gas-phase dissociation Sc(NMe2)2(OH) → Sc(NMe2)(OH) + NMe2 by CCSD(T)//ωB97X-D3(BJ) (remark: not checked against measurements) -> bond cleavage energy at 0 K 3.87 eV
single Cl-for-O substitution in an amorphous InGaZnO₄ model obtained by cooling at 3 K ps⁻¹, site-averaged by DD-PBE0 + transition-state theory with r²SCAN prefactors (remark: a learned potential made the glass; not checked against measurements; a lower hop is often missed; one hop doesn't show how mobile it is) -> log10 of the lowest-barrier Cl jump rate, s⁻¹, charge state +1, T = 100 °C -16.3, log10 of the lowest-barrier Cl jump rate, s⁻¹, charge state +1, T = 250 °C -7.9, log10 of the lowest-barrier Cl jump rate, s⁻¹, charge state +1, T = 400 °C -3.2
OH adsorbed on the (111) surface of rhodium precovered with 1.3 hfac per nm², 1.57 nm² cell, hfac: hexafluoroacetylacetonate by r²SCAN+rVV10//rev-vdW-DF2 (remark: the same calculation in rev-vdW-DF2 missed its lab check on clean surfaces; the slab's lower magnetic state isn't used; the clean surface's cell may differ in width) -> change in E_ads with respect to the pristine surface (positive = less strongly bound) -0.13 eV
amorphous Y2Si2O7, one N2 molecule, at one cell's bottleneck, in a ring of 2 Y, 3 Si and 5 O atoms, centred 1.1 Å from the nearest atom of the undisturbed glass, closest contact N to O 2.23 Å by PBE0-D3(BJ) on r²SCAN+rVV10 geometries (remark: not checked against measurements; a learned potential made the glass; bonds of the glass change; a lower path may be missing) -> permeation activation energy EP (maximum along the most favorable pathway through the glass, measured from the free gas) 3.58 eV, diffusion barrier (highest point on the lowest-barrier path through the glass, relative to the lowest-energy site) 2.94 eV
reaction 5 Mo((CH3)3CN)2(N(CH3)2)2(g) + 3/2 Si2H6(g) → Mo5Si3(s) + 10 CH3C(CH2)CH3(g) + 20 HCN(g) + 59/2 H2(g) by optB88-vdW//rev-vdW-DF2 (remark: this method missed its lab check, putting depositions too far uphill) -> ΔE_rxn (electronic) 40.81 eV, ΔrG at 200 °C, pi = 1 bar for every gas -2.28 eV, ΔrG at 300 °C, pi = 1 bar for every gas -9.69 eV, ΔrG at 400 °C, pi = 1 bar for every gas -17.15 eV
tetragonal SrTiO₃ in I4/mcm, substitutional Hg impurity at the Ti site (Hg_Ti), charge -1, spin 1/2, about C1 symmetry, nucleus: O with 1 Ti at 1.78 Å, 1 Hg at 2.24 Å and 3 Sr at 2.47 to 2.99 Å, 2.24 Å from the atom with the most spin by HSE06 (remark: this charge is never the stable one; some of the distortion may be the host's own) -> isotropic hyperfine parameter a for ¹⁷O 9.98 MHz, ¹⁷O anisotropic HFCC A_aniso (A∥ = A_iso + 2A_aniso) 0.51 MHz, ¹⁷O quadrupolar coupling constant CQ -1.44 MHz, quadrupole asymmetry parameter 0.42, spin density integrated over the atom's Voronoi cell -0.008 electrons, Ns↑ − Ns↓ in the atom's PAW sphere -0.001 electrons
ordered Hf₀.₅Zr₀.₅O₂ in Pc, substitutional S impurity at the O site (S_O), 1Hf+2Zr-coordinated O site (mean 2.11 Å), net spin polarization 0 μB in the 0 charge state and 1 μB in the -1 charge state, 0 state taken in its metastable configuration by DD-r²SCAN (remark: the host also self-traps holes; such values missed their lab check) -> Eem for hole capture at q = -1 (vertical, if radiative) 4.77 eV
zircon-type ZrSiO₄, H interstitial defect (Hᵢ), charge 0, spin 1/2, about C1 symmetry, nucleus: H with 1 O at 0.99 Å and 1 Zr at 2.53 Å, part of the defect, 2.53 Å from the atom with the most spin by HSE06 (remark: this charge is never the stable one) -> smallest-magnitude principal value of the ¹H hyperfine tensor 0.56 MHz, ¹H principal hyperfine coupling constant (intermediate in magnitude) 2.83 MHz, ¹H HFC Azz (principal value of largest magnitude) 16.0 MHz
diamond cubic Si, substitutional Au next to a F interstitial defect (Au_Si–Fᵢ), global-minimum configuration found for each charge state by DD-r²SCAN (remark: the spin is unsure) -> acceptor level (-1/0) above Ev 0.86 eV, pressure coefficient of ε(0/-1) − EV -3 meV/GPa, shift per unit pressure of the (0/-1) trap depth measured from the conduction band edge, EC − ET -14 meV/GPa
bare TiN(100), surface Ti atom (bonded to 5 N, and to C of the adsorbate; 0.1 Å above the adsorbate-free surface's top heavy atom) beside the adsorbed product of the step ZnEt2 → ZnEt* + Et*, coverage 0.86 per nm² by RPBE ΔSCF on r²SCAN+rVV10 geometries (remark: its lab check passed, but had no case like this; the product may have lower forms) -> Ti 2p3/2 relative binding energy (substrate line set to zero) 0.26 eV
monoclinic HfO₂ in P2₁/c, substitutional C impurity at the O site next to a substitutional Si impurity at the Hf site (C_O–Si_Hf), O site type: 3 × Hf at mean 2.08 Å, spin polarization 1 μB at q = +3 and 0 μB at q = +2 by DD-r²SCAN (remark: it has rearranged away from the named sites; such values missed their lab check) -> photon energy of vertical emission on electron capture at charge +3, if radiative 1.96 eV, vertical photoionization energy for electron emission from charge state +2 4.93 eV
gaseous CrCp(CO)2(NO), name: dicarbonyl(cyclopentadienyl)(nitrosyl)chromium by PBE0-D3(BJ)//ωB97X-D3(BJ) (remark: not checked against measurements; the double hybrid and the other functionals disagree) -> ionization energy without geometry relaxation 7.57 eV, adiabatic IE 7.30 eV, adiabatic EA 0.79 eV
ruthenium(0001) carrying a quarter monolayer of oxygen in hcp hollows, (2×2), band of the symmetric Ru-C stretch of CH2 bonded to C and two Ru (mixed with the skeletal bend at CH2 bonded to C and two Ru; one mode per cell) at the reacting site after the step ZnEt2 → ZnEt* + Et*, A_cell = 1.0 nm² by rev-vdW-DF2 (remark: the product may have lower forms) -> mean length of the bonds involved in the stretch 2.205 Å
baddeleyite (ZrO₂), substitutional Ca impurity at the Zr site next to an O vacancy (Ca_Zr–V_O), charge -1, spin 1/2, on the O site with 3 Zr at a mean 2.09 Å, about C1 symmetry, nucleus: Zr with 6 O at 2.04 to 2.26 Å, with the most spin by HSE06 (remark: hardly checked against measurements for such a metal; the orbital term is left out, and may be large; the isotropic part lacks core polarization) -> ⁹¹Zr anisotropic hyperfine coupling constant b (A∥ = a + 2b) -15.9 MHz
Si diffusion along the Σ17 (530)[001] symmetric tilt grain boundary in bcc Mo by PBEsol (remark: the same calculation in r2SCAN missed its lab check) -> Q = E_f + Em along [001] (E_f = 0 if no defect must form) 2.03 eV, Q = E_f + Em along [35̄0] (E_f = 0 if no defect must form) 2.62 eV, activation energy in the easiest direction minus the bulk value -2.04 eV, Qgb − Qv + E_seg (minimum over directions, E_seg < 0 for segregation) -2.56 eV
thermal ALD of HfSi on Si-terminated HfSi(210) (axes b < c < a) from HfCpCl3, then SiH2Cl2, doses: 10 Pa for 2 s then 100 Pa for 10 s, with 5 s purges by a mean-field microkinetic model on optB88-vdW//rev-vdW-DF2 (worse than guessing on published processes) (remark: this model missed its lab check; the model has no sink for the precursor's carbon, so any that stays limits growth; no growth of HfSi, with solid C favoured; that may be false, as this functional puts deposition too far uphill) -> net growth per cycle of hafnium at a deposition temperature of 200 °C 0.00 atoms/nm², net growth per cycle of silicon at a deposition temperature of 200 °C 0.00 atoms/nm²
Sn-substituted ZrO₂ (monoclinic, P21/c) with a Sn cation fraction of 6.25%, 0% biaxial strain relative to the polar phase's (001) plane, lowest-energy orientation for this phase, one Zr₃₀Sn₂O₆₄ SQS cell by LDA (remark: not checked against measurements) -> direction-averaged clamped-strain static permittivity 19.3, out-of-plane static permittivity at fixed strain, long axis along the film normal and twofold axis in plane 16.0, one third of the trace of the optical dielectric tensor 5.30, ε_min^S (static, smallest principal value) 15.8, intermediate principal clamped static permittivity ε^S 20.4, largest principal static relative permittivity ε^S 21.6
rutile GeO₂, substitutional As impurity at the Ge site (As_Ge), μ_tot(q = 0) = 1 μB, μ_tot(q = -1) = 0 μB by HSE06 + one-dimensional multiphonon theory (remark: one charge is never the lowest (negative U); such values missed their lab check badly, and real capture can be far faster) -> electron trapping cross-section at room temperature, direct multiphonon mechanism, trap charge 0 before capture 5.2e-15 cm², electron trapping cross-section at 150 K, direct multiphonon mechanism, trap charge 0 before capture 4.1e-15 cm², electron trapping cross-section at 450 K, direct multiphonon mechanism, trap charge 0 before capture 7.8e-15 cm², direct multiphonon electron capture coefficient at room temperature for the defect in charge state 0 1.2e-07 cm³/s, local Arrhenius activation energy of the electron-capture cross-section σn at about 300 K, trap charge 0 before capture 0.02 eV
wurtzite AlN in P63mc, Ge on Al's site next to Ti on Al's site, charge -1, spin 1/2, about Cs symmetry, nucleus: Al with 4 N at 1.83 to 1.91 Å, 3.29 Å from the atom with the most spin, mean of 2 alike by HSE06 (remark: the isotropic part lacks core polarization) -> ²⁷Al Fermi contact coupling A_iso 8.22 MHz, axial part b of the aluminum-27 hyperfine interaction (A∥ = A_iso + 2b) 0.76 MHz
unpassivated 4H-SiC(112̄0), etch step CF3I(g) → CF2 (near the surface, with no covalent bond to it) + F (on 1 Si) + I (on 1 C and 1 Si) (CF3I breaking its C-I bond), A = 1.07 nm² per surface cell by r²SCAN+rVV10 -> ZPE(TS) − ZPE(adsorbed state) -0.04 eV, ZPE correction to ETS (referenced to separated reactants) -0.03 eV, ΔZPE of adsorption before reaction 0.01 eV, ZPE correction to the reaction energy (separated reactants → product) -0.07 eV
amorphous Ga-Zn oxide (Ga:Zn = 1:1), O atom (of a hydroxyl; neighbours Zn at 2.05 Å (which has 4 O), Zn at 2.05 Å (4 O), Ga at 2.19 Å (5 O); H at 0.977 Å; 0.98 Å from the defect) at interstitial H (charge +1; as a hydroxyl; nearest metals Zn at 2.4 Å, Zn at 2.4 Å, Zn at 2.5 Å, Ga at 2.6 Å and Ga at 2.7 Å) by r²SCAN with half a core hole (remark: such values missed their lab check; a learned potential made the glass; includes a lasting rearrangement of the glass) -> defect-induced shift of the same atom's O K-edge onset 1.50 eV, ΔE_centroid (O K-edge XAS, relative to the same atom without the defect) 0.98 eV
gaseous MnCl(CO)2, name: dicarbonylchloromanganese by G0W0@ωB97X-D3(BJ)//ωB97X-D3(BJ) (remark: not checked against measurements) -> BE of occupied level 7 (levels counted from the highest, degeneracies grouped) 11.3 eV, BE of occupied level 8 (levels counted from the highest, degeneracies grouped) 11.5 eV, BE of occupied level 9 (levels counted from the highest, degeneracies grouped) 11.6 eV, BE of occupied level 10 (levels counted from the highest, degeneracies grouped) 11.9 eV, BE of occupied level 11 (levels counted from the highest, degeneracies grouped) 12.2 eV, BE of occupied level 12 (levels counted from the highest, degeneracies grouped) 15.4 eV
amorphous ternary oxide containing indium and zinc in a mole ratio of 1 to 5, O atom (bonded to 4 Zn; 3.28 Å from the defect) at interstitial H (charge -1; as H on metal; nearest metals Zn at 1.7 Å, In at 1.9 Å, Zn at 2.7 Å, Zn at 2.8 Å and Zn at 3.0 Å) by LAK on r²SCAN geometries (remark: such values missed their lab check; a learned potential made the glass; usually not the lowest form at this charge; includes a lasting rearrangement of the glass) -> ¹⁷O quadrupolar coupling constant C_Q -2.17 MHz
amorphous oxide with a metal composition of In:Ga:Zn = 2:3:1, Ga atom (bonded to 5 O; to 4 O without the defect; 3.67 Å from the defect) at interstitial H (charge -1; as H on metal; nearest metals Zn at 1.6 Å, Ga at 1.7 Å, Ga at 3.2 Å, Ga at 3.5 Å and Zn at 3.6 Å) by HSE06 on r²SCAN geometries (remark: such values missed their lab check; a learned potential made the glass; usually not the lowest form at this charge) -> ⁷¹Ga quadrupole coupling C_Q (eQV_zz/h) -10.7 MHz
CoCp2 adsorbed on chlorinated rutile TiO2(110), with 2.6 terminal Cl and 2.6 bridging Cl per nm², coverage 0.87 per nm², intact by r²SCAN+rVV10 (remark: a self-trapped state could be lower; the gap nearly closes, so it's sensitive to the cell and method) -> Bader charge on the adsorbate (net, positive for electron loss) 0.90 e, change in vacuum level on adsorption -2.89 eV, absolute Hirshfeld spin moment of the adsorbate 0.00 Bohr magnetons
Al(CH3)2Cl adsorbed on Al-terminated RuAl(100) precovered with 2.5 (EtCp) per nm², 1.61 nm² cell by r²SCAN+rVV10//rev-vdW-DF2 (remark: the same calculation in rev-vdW-DF2 missed its lab check on clean surfaces; the search may have missed a lower arrangement of the layer; the clean surface's cell may differ in width) -> change in E_ads with respect to the pristine surface (positive = less strongly bound) 0.80 eV
amorphous In2O3, In atom (bonded to 6 O at 2.06 to 2.30 Å), defect-free, quenched sample 6 by HSE06 on r²SCAN geometries (remark: such values missed their lab check, which had only other elements; a learned potential made the glass) -> C_Q(¹¹⁵In) 153 MHz
gas-phase ion-pair formation e⁻ + InPhCl2 → InPhCl⁺ + Cl⁻ + e⁻ by CCSD(T)//ωB97X-D3(BJ) (remark: not checked against measurements) -> minimum energy thermochemically required for the reaction at 0 K 7.25 eV
N incorporated interstitially just under the mixed Co–Si termination of CoSi(100), 1.3 N nm⁻², minimum-energy subsurface site no deeper than 2.15 Å by RPBE on rescaled rev-vdW-DF2 geometries (remark: the same calculation in rev-vdW-DF2 missed its lab check on pure metals; the clean slab may be magnetic) -> absorption energy of N relative to NH₃(g) − 3/2 H₂(g) (negative = exothermic) 2.87 eV
MoSi₂ in I4/mmm, Cr diffusing interstitially by RPBE on r²SCAN geometries (remark: not checked against measurements) -> activation energy for migration within the (001) plane 1.06 eV, 3D migration barrier 1.42 eV
cleavage of iodine from surface-bound AlI₃, with AlI₂ and I both staying adsorbed, on NiAl(100) terminated by aluminum by harmonic transition-state theory on optB88-vdW//rev-vdW-DF2 (remark: the same calculation in rev-vdW-DF2 missed its lab check on barriers; an adsorbate has partly split; it probably has a faster way to split) -> log10 of the backward rate constant in site⁻¹ s⁻¹ at 300 °C and unit coverages 8.1
ScF3(100) at its fivefold site, ligand transfer F* + AlCl2(CH3) → Cl* + AlFCl(CH3), which hands Cl to a top Sc atom (originally bonded to 5 F), 1.62 nm² cell by ωB97M-V//r²SCAN+rVV10 (remark: not checked against measurements) -> E_ads before reaction (negative = bound) -3.03 eV, reaction energy at infinite separation of both reactants and products -0.25 eV